Simulation summary

[rev-vdW-DF2] MoBr4 on Si-terminated Mo3Si(110) with 17.7 Mo atoms per nm² preadsorbed, slab cell with a surface area of 1.35 nm² (remark: an adsorbed state may be short-lived; it may split as it lands): shortest Mo_ads–Mo_surf distance = 2.35 Å, minimum adsorbate–surface Br–Mo distance = 2.67 Å, d_max(Mo-Br) within the adsorbate = 2.78 Å